## Na2WMoO6 (space group P2_1/c, #14)
r2SCAN+U results
mean Bader charge on sodium atoms: 0.89 e
mean Bader charge on tungsten atoms: 3.18 e
mean Bader charge on molybdenum atoms: 2.45 e
mean Bader charge on oxygen atoms: -1.24 e

## Pr2NF3 (space group C2/m, #12)
r²SCAN results
remark: 4f levels left out
calculated bandgap energy: 3.20 eV

## CaLa2GeN (space group P4/mmm, #123)
r²SCAN results
remark: metallic, and in good metals electrons carry most of the heat
K/μ: 1.57
speed of sound (longitudinal): 4.94 km s⁻¹
shear sound velocity: 2.90 km s⁻¹
average sound velocity: 3.21 km s⁻¹
Debye temperature TD: 330 K
κL,min: 0.71 W/m-K

## K2AgCl2F2 (space group Cmce, #64)
r²SCAN results
electron effective mass for density of states calculations: 11 mₑ
effective density of states for electrons at T = 300 K: 9.5e+20 per cm³
energy separation to the next conduction band of the same spin: 0.00 eV
mh: 2.0 mₑ
density of states effective mass of holes: 2.8 mₑ
VB effective density of states at 300 K: 1.2e+20 per cm³